First-principles data

Formula	Case	Theory	Remark	Minimum non-bonding separation of adsorbate C from surface Ti [Å]	Largest C-H bond length change, adsorbed minus free molecule [Å]
CH4/anatase TiO2(001) adsorption system with a bare substrate	coverage 0.78 per nm², intact	r²SCAN+rVV10	the real surface's reconstruction is left out; the surface is metastable, as it has a lower form	3.44	0.004